DFT results

PBEsol predicts that Cs$_{2}$MgSnTe$_{4}$ (I$\bar{4}$2m) has a lowest zone-center optical phonon frequency (negative if imaginary) of 40.13 cm⁻¹, an average high-frequency dielectric constant of 6.637 and a long-wavelength refractive index n$_{∞}$ averaged over polarisation directions of 2.576.
PBEsol gives Au substituting for Pd in Rh2Pd (P-3m1) (1 in 9) a near-Fermi-level density of states (DOS, window half-width ≈ 0.4 eV) of 1.545 states/eV per atom.
HSE06 predicts that a BCCoLa(0 0 1) slab (P4/nmm) (d$_{slab}$ = 7.7 Å) (remark: doubtful: the cells may be in different spin or electronic states, so their differences needn't come from the stated change) has a magnetic moment of 0.25 μB per atom.
WC gives an Au$_{3}$BaBi$_{3}$(0001) slab (P6$_{3}$/m) (d$_{slab}$ = 9.6 Å) an electron work function of 3.80 eV.
PBEsol gives a vanadium substitutional on cadmium (site 1 of 6) in Cd$_{6}$MgTe$_{7}$ (R3m) (1 of 18 replaced) (remark: doubtful: the moment doesn't fit the electron count, so bands are partly filled on this k-mesh) a total magnetic moment per cell of 2.778 μ_B and a largest single-site spin moment (m$_{max}$) of 2.421 μ_B.
r²SCAN predicts that Li$_{Pb}$ (site 2 of 3) in O$_{5}$Pb$_{3}$Ti (P2$_{1}$) (1 of 12 replaced) has a total magnetic moment per cell of 1 μ_B.
r²SCAN gives a Mg$_{2}$Pt$_{3}$Ta(1 0 1) slab (P4/mmm) (d$_{slab}$ = 11.1 Å) a near-Fermi-level density of states (DOS, window half-width ≈ 0.2 eV) of 0.423 states/eV per atom.
HSE06 predicts that wurtz-stannite Ag$_{2}$CdGeS$_{4}$ has a cell length a of 7.830 Å, a lattice constant b of 7.129 Å, a lattice parameter c of 6.658 Å, a density ρ of 4.727 g/cm3, an average nearest-neighbor distance of 2.341 Å and a mean separation ⟨d⟩ between germanium and its 4 closest neighbors of 2.225 Å. Experiment gives it a density of 4.8334 g/cm³ (orthorhombic, Pmn2_1, X-ray density).
HSE06+D3 predicts that a sheet of Cd2SnBr6 (C2/m) (2 layers) has a theoretical E$_{g}$ (direct) of 3.485 eV.
MS-B86bl gives Co$_{Ni}$ (site 1 of 3) in Ni$_{5}$Pd$_{2}$ (R$\bar{3}$m) (20% Co doping) a near-Fermi-level density of states (DOS, window half-width ≈ 0.4 eV) of 1.020 states/eV per atom, an electron spin polarization in an energy window around E$_{F}$ of -62.88 %, a total magnetic moment per cell of 5.226 μ_B and a largest single-site spin moment (m$_{max}$) of 1.953 μ_B.
r²SCAN gives Fe$_{3}$Ga$_{2}$Nb (P$\bar{3}$m1) (remark: doubtful; without LO-TO splitting) a top zone-centre optical mode of 266 cm⁻¹.
r2SCAN+rVV10 predicts that a FeNTi$_{3}$(1 1 0) slab (Cmcm) (d$_{slab}$ = 8.6 Å) has a near-Fermi-level density of states (DOS, window half-width ≈ 0.2 eV) of 0.760 states/eV per atom.
r2SCAN+rVV10 gives neutral H$_{i}$ in HgSe$_{2}$Te$_{3}$Zn$_{4}$ (Cm) (30-atom supercell, referenced to the pure elements) a formation enthalpy of 1.55 eV.
r²SCAN predicts that Sr$_{Lu}$ in CLu$_{3}$Tl (Pm$\bar{3}$m) (1 of 24 replaced) has a near-Fermi-level density of states (DOS, window half-width ≈ 0.4 eV) of 0.297 states/eV per atom.
r²SCAN predicts that neutral V$_{Pd}$ (11-fold site) in AgPd$_{5}$Sn$_{3}$ (P6$_{3}$/mcm) (36-atom supercell, referenced to the pure elements) has a formation enthalpy of 0.76 eV.
LDA predicts that Sr$_{Cs}$ in Cs$_{2}$F$_{4}$Pd (P4/mmm) (1 of 8 replaced) has a total magnetic moment per cell of 1 μ_B and a largest single-site spin moment (m$_{max}$) of 0.165 μ_B.